crystal	case	functional	remark	result
low-density a-InGaZnO4 (ρ = 5.24 g/cm³)	In atom (bonded to 4 O; 3.17 Å from the defect) at interstitial H (charge -1; as H on metal; nearest metals In at 1.8 Å, Zn at 2.0 Å, Zn at 2.4 Å, Zn at 2.5 Å and In at 3.2 Å)	HSE06 on r2SCAN geometries	such values missed their lab check, which had only other elements; a learned potential made the glass; usually not the lowest form at this charge	quadrupole coupling C_Q of ¹¹⁵In 327 MHz
amorphous oxide with a metal composition of In:Ga:Zn = 4:2:3	In atom (bonded to 5 O; 3.91 Å from the defect) at interstitial H (charge -1; as H on metal; nearest metals In at 1.8 Å, Ga at 2.3 Å, Ga at 2.7 Å, Zn at 2.8 Å and Zn at 3.0 Å)	r2SCAN	such values missed their lab check, which had only other elements; a learned potential made the glass; usually not the lowest form at this charge	quadrupole coupling C_Q of ¹¹⁵In -130 MHz; field-gradient asymmetry η 0.78
amorphous In-Ga-Zn oxide (In:Ga:Zn = 3:1:2)	In atom (bonded to 6 O at 2.18 to 2.30 Å), defect-free, quenched sample 2	r2SCAN with semicore states	such values missed their lab check, which had only other elements; a learned potential made the glass	quadrupole coupling C_Q of ¹¹⁵In -84 MHz